Computed values

Co₂FeGa (P4/mmm, tetragonal)
functional: r2SCAN meta-GGA
mean atoms-in-molecules (AIM) basin volume for Co: 11.9 Å^3
mean atoms-in-molecules (AIM) basin volume for Fe: 10.7 Å^3
mean atoms-in-molecules (AIM) basin volume for Ga: 12.0 Å^3

LaNiRhSbAs (P4/nmm, tetragonal)
functional: r2SCAN meta-GGA
mean atoms-in-molecules (AIM) basin volume for La: 21.1 Å^3
mean atoms-in-molecules (AIM) basin volume for Ni: 13.6 Å^3
mean atoms-in-molecules (AIM) basin volume for Rh: 19.9 Å^3
mean atoms-in-molecules (AIM) basin volume for Sb: 22.8 Å^3
mean atoms-in-molecules (AIM) basin volume for As: 19.3 Å^3

SrAg2Zn10 (Fmmm)
functional: r2SCAN meta-GGA
mean atoms-in-molecules (AIM) basin volume for Sr: 18.4 Å^3
mean atoms-in-molecules (AIM) basin volume for Ag: 18.8 Å^3
mean atoms-in-molecules (AIM) basin volume for Zn: 16.2 Å^3

Tl₂Cd₃PuF₁₂ (R3̄m, rhombohedral)
functional: r²SCAN+U
mean atoms-in-molecules (AIM) basin volume for Tl: 35.4 Å^3
mean atoms-in-molecules (AIM) basin volume for Cd: 14.8 Å^3
mean atoms-in-molecules (AIM) basin volume for Pu: 16.7 Å^3
mean atoms-in-molecules (AIM) basin volume for F: 16.7 Å^3

ScTi₅In₆ (Immm, orthorhombic)
functional: r2SCAN meta-GGA
mean atoms-in-molecules (AIM) basin volume for Sc: 12.6 Å^3
mean atoms-in-molecules (AIM) basin volume for Ti: 14.3 Å^3
mean atoms-in-molecules (AIM) basin volume for In: 25.5 Å^3

TiMnIrAl (I4̄m2, tetragonal)
functional: r2SCAN meta-GGA
mean atoms-in-molecules (AIM) basin volume for Ti: 9.5 Å^3
mean atoms-in-molecules (AIM) basin volume for Mn: 13.3 Å^3
mean atoms-in-molecules (AIM) basin volume for Ir: 27.7 Å^3
mean atoms-in-molecules (AIM) basin volume for Al: 7.1 Å^3

TiNiAl₅ (P4/mmm, tetragonal)
functional: r2SCAN meta-GGA
mean atoms-in-molecules (AIM) basin volume for Ti: 12.0 Å^3
mean atoms-in-molecules (AIM) basin volume for Ni: 28.2 Å^3
mean atoms-in-molecules (AIM) basin volume for Al: 13.3 Å^3

NbRhPdCu (I4̄m2, tetragonal)
functional: r2SCAN meta-GGA
mean atoms-in-molecules (AIM) basin volume for Nb: 12.7 Å^3
mean atoms-in-molecules (AIM) basin volume for Rh: 16.7 Å^3
mean atoms-in-molecules (AIM) basin volume for Pd: 16.2 Å^3
mean atoms-in-molecules (AIM) basin volume for Cu: 11.9 Å^3

NbCoIrAl (F4̄3m, cubic)
functional: r2SCAN meta-GGA
mean atoms-in-molecules (AIM) basin volume for Nb: 12.5 Å^3
mean atoms-in-molecules (AIM) basin volume for Co: 13.6 Å^3
mean atoms-in-molecules (AIM) basin volume for Ir: 25.3 Å^3
mean atoms-in-molecules (AIM) basin volume for Al: 6.1 Å^3

In2Hf3Se6 (C2/m)
functional: r²SCAN+rVV10
mean atoms-in-molecules (AIM) basin volume for In: 28.3 Å^3
mean atoms-in-molecules (AIM) basin volume for Hf: 13.7 Å^3
mean atoms-in-molecules (AIM) basin volume for Se: 30.5 Å^3

Zr₂Ni₂Ga (Immm, orthorhombic)
functional: r2SCAN meta-GGA
mean atoms-in-molecules (AIM) basin volume for Zr: 15.0 Å^3
mean atoms-in-molecules (AIM) basin volume for Ni: 16.4 Å^3
mean atoms-in-molecules (AIM) basin volume for Ga: 17.0 Å^3

C4H9NO3 (P212121)
functional: r²SCAN+rVV10
mean atoms-in-molecules (AIM) basin volume for C: 6.9 Å^3
mean atoms-in-molecules (AIM) basin volume for H: 4.4 Å^3
mean atoms-in-molecules (AIM) basin volume for O: 16.2 Å^3
mean atoms-in-molecules (AIM) basin volume for N: 12.4 Å^3

K2Ag2PuTe4 (C2/m)
functional: r²SCAN+rVV10
mean atoms-in-molecules (AIM) basin volume for K: 22.1 Å^3
mean atoms-in-molecules (AIM) basin volume for Ag: 21.9 Å^3
mean atoms-in-molecules (AIM) basin volume for Pu: 21.9 Å^3
mean atoms-in-molecules (AIM) basin volume for Te: 43.2 Å^3

La₃Co₂Ga₄ (C2/m, monoclinic)
functional: r2SCAN meta-GGA
mean atoms-in-molecules (AIM) basin volume for La: 23.5 Å^3
mean atoms-in-molecules (AIM) basin volume for Co: 17.1 Å^3
mean atoms-in-molecules (AIM) basin volume for Ga: 22.7 Å^3

Mo₄Ga₂₀Te (I4/m, tetragonal)
functional: r2SCAN meta-GGA
mean atoms-in-molecules (AIM) basin volume for Mo: 16.4 Å^3
mean atoms-in-molecules (AIM) basin volume for Ga: 17.3 Å^3
mean atoms-in-molecules (AIM) basin volume for Te: 31.9 Å^3

Nb₂Pd₉Cu (P4/mmm, tetragonal)
functional: r2SCAN meta-GGA
mean atoms-in-molecules (AIM) basin volume for Nb: 12.6 Å^3
mean atoms-in-molecules (AIM) basin volume for Pd: 15.8 Å^3
mean atoms-in-molecules (AIM) basin volume for Cu: 12.0 Å^3